CuIn4Ni in P4/mmm, (101) face, thickness t = 14.3 Å / r²SCAN / surface energy: 0.92 J/m2
Nb6S8Sn in P-3, S-site Se (SeS) (4-fold site), 1 in every 24 substituted / GFN1-xTB (tight binding) / density of states within about 0.4 eV of the Fermi level: 0.835 states/eV per atom
rock-salt titanium monocarbide in Fm-3m, Ti-site Cd (CdTi), 1 in every 16 substituted / GGA-PBEsol / substitution energy: 7.54 eV
AuIn2Pd8 in Immm, (001) face, thickness t = 12.0 Å / HISS / calculated band gap: 0.00 eV
Ag2GeHgTe4 in I-42m, (100) face, thickness t = 6.3 Å / HSE12s / electron affinity: 4.13 eV
CuMn2Se4 in Fd-3m / r²SCAN+rVV10 / density of states within about 0.4 eV of the Fermi level: 0.381 states/eV per atom / spin polarisation near the Fermi level: 88.15 % / largest spin moment on one atom: 3.848 μB
CaNi2Ga2 in P4/nmm / mBEEF (remark: doubtful: it includes the strain energy of another functional's geometry) / formation energy: -0.50 eV/atom
Sr2CuAu3Sn4 in P1 / r²SCAN / formation energy: -0.53 eV/atom
Mg4MnPd5 in P4/mmm, (110) face, thickness t = 6.4 Å / GGA-PBEsol (remark: not the ground state) / work function: 4.17 eV
ordered Ga0.25Al0.75Sb in Pmm2, Sb-site As (AsSb) (next to 3 Al and 1 Ga), 1 in every 16 substituted / HSE / substitution energy: -0.44 eV
MgGa3 in I4/mmm, Li substituting for Ga (site 1 of 2), 16.7% Li / GGA-PBEsol / density of states within about 0.4 eV of the Fermi level: 0.356 states/eV per atom
CdCs2F6K in C2/m, neutral interstitial Cd (Cd_i), supercell size: 30 atoms / r²SCAN / density of states within about 0.4 eV of the Fermi level: 0.370 states/eV per atom